1. YCoGe in P4/nmm: PBEsol+DMFT long-time d-shell moment in the paramagnet (maximum over sites) 0.303 μ_B, largest unscreened (instantaneous) d-shell local moment 1.447 μ_B, mass enhancement m*/m 1.316
2. Ni2Co3Pd in P-6m2, -1% biaxial strain in the (11-20) plane: PBEsol+DMFT long-time d-shell moment in the paramagnet (maximum over sites) 1.261 μ_B, largest unscreened (instantaneous) d-shell local moment 1.764 μ_B, mass enhancement m*/m 2.884
3. RhAsS in P2$_1$3: PBEsol+DMFT long-time d-shell moment in the paramagnet (maximum over sites) 0.034 μ_B, largest unscreened (instantaneous) d-shell local moment 1.180 μ_B
4. LaCo$_2$Sb$_2$ in Fmmm: PBEsol+DMFT long-time d-shell moment in the paramagnet (maximum over sites) 0.539 μ_B, largest unscreened (instantaneous) d-shell local moment 1.421 μ_B, mass enhancement m*/m 1.960
5. PdTe in R3m: PBEsol+DMFT long-time d-shell moment in the paramagnet (maximum over sites) 0.017 μ_B, largest unscreened (instantaneous) d-shell local moment 0.764 μ_B, mass enhancement m*/m 1.030
6. V$_2$WSi$_6$ in C222: PBEsol+DMFT long-time d-shell moment in the paramagnet (maximum over sites) 0.207 μ_B, largest unscreened (instantaneous) d-shell local moment 1.830 μ_B, mass enhancement m*/m 1.186
7. L12 CrPd3 in Pm-3m: PBEsol+DMFT long-time d-shell moment in the paramagnet (maximum over sites) 4.289 μ_B, largest unscreened (instantaneous) d-shell local moment 4.384 μ_B
8. V$_3$Pd$_2$ in I4/mmm: PBEsol+DMFT long-time d-shell moment in the paramagnet (maximum over sites) 0.267 μ_B, largest unscreened (instantaneous) d-shell local moment 1.929 μ_B, mass enhancement m*/m 1.270
9. delafossite CuAlO$_2$ in R$\bar{3}$m, (10$\bar{1}$0)-plane biaxial strain: +1%: PBEsol+DMFT long-time d-shell moment in the paramagnet (maximum over sites) 0.005 μ_B, largest unscreened (instantaneous) d-shell local moment 0.357 μ_B
10. Ta2WRu2 in I4mm: PBEsol+DMFT long-time d-shell moment in the paramagnet (maximum over sites) 0.199 μ_B, largest unscreened (instantaneous) d-shell local moment 1.535 μ_B, mass enhancement m*/m 1.105
11. orthorhombic VIr: PBEsol+DMFT long-time d-shell moment in the paramagnet (maximum over sites) 0.274 μ_B, largest unscreened (instantaneous) d-shell local moment 1.840 μ_B, mass enhancement m*/m 1.334
12. anti-rutile Ti$_2$N, (110)-plane biaxial strain: -3%: PBEsol+DMFT long-time d-shell moment in the paramagnet (maximum over sites) 0.060 μ_B, largest unscreened (instantaneous) d-shell local moment 1.568 μ_B, mass enhancement m*/m 1.170
13. Nb$_2$Tl in I4/mmm: PBEsol+DMFT long-time d-shell moment in the paramagnet (maximum over sites) 0.109 μ_B, largest unscreened (instantaneous) d-shell local moment 1.752 μ_B, mass enhancement m*/m 1.132
14. Cs$_2$MoF$_5$ in P4/mmm, (001)-plane biaxial strain: -0.75%: PBEsol+DMFT (remark: not the ground state) long-time d-shell moment in the paramagnet (maximum over sites) 2.852 μ_B, largest unscreened (instantaneous) d-shell local moment 2.949 μ_B
15. Ti$_2$IrSi$_3$ in P4/mmm: PBEsol+DMFT long-time d-shell moment in the paramagnet (maximum over sites) 0.111 μ_B, largest unscreened (instantaneous) d-shell local moment 1.605 μ_B, mass enhancement m*/m 1.108
16. Cr$_2$Tl in I4/mmm: PBEsol+DMFT long-time d-shell moment in the paramagnet (maximum over sites) 0.520 μ_B, largest unscreened (instantaneous) d-shell local moment 2.118 μ_B, mass enhancement m*/m 1.576
17. LaRhGa$_5$ in P4/mmm: PBEsol+DMFT long-time d-shell moment in the paramagnet (maximum over sites) 0.031 μ_B, largest unscreened (instantaneous) d-shell local moment 1.164 μ_B, mass enhancement m*/m 1.016
18. MnPtNi$_2$ in I$\bar{4}$m2: PBEsol+DMFT long-time d-shell moment in the paramagnet (maximum over sites) 3.627 μ_B, largest unscreened (instantaneous) d-shell local moment 3.780 μ_B
19. TiSnTe in P4/nmm, on the lattice of ZrSnTe: PBEsol+DMFT long-time d-shell moment in the paramagnet (maximum over sites) 0.218 μ_B, largest unscreened (instantaneous) d-shell local moment 1.667 μ_B, mass enhancement m*/m 1.265
20. HfTiSe$_2$Te$_2$ in P2/m, +1% uniaxial deformation along [010]: PBEsol+DMFT long-time d-shell moment in the paramagnet (maximum over sites) 0.100 μ_B, largest unscreened (instantaneous) d-shell local moment 1.506 μ_B, mass enhancement m*/m 1.107
21. BaAlNiGe$_2$ in F222: PBEsol+DMFT long-time d-shell moment in the paramagnet (maximum over sites) 0.052 μ_B, largest unscreened (instantaneous) d-shell local moment 0.978 μ_B, mass enhancement m*/m 1.161
22. WMoRh$_2$ in I4/mmm: PBEsol+DMFT long-time d-shell moment in the paramagnet (maximum over sites) 0.098 μ_B, largest unscreened (instantaneous) d-shell local moment 1.756 μ_B, mass enhancement m*/m 1.097
23. ZrTiSe$_4$ in P2/m, -3% uniaxial deformation along [010]: PBEsol+DMFT long-time d-shell moment in the paramagnet (maximum over sites) 0.052 μ_B, largest unscreened (instantaneous) d-shell local moment 1.461 μ_B, mass enhancement m*/m 1.070
24. Li2TaNbSe6 in R3: PBEsol+DMFT long-time d-shell moment in the paramagnet (maximum over sites) 0.045 μ_B, largest unscreened (instantaneous) d-shell local moment 1.682 μ_B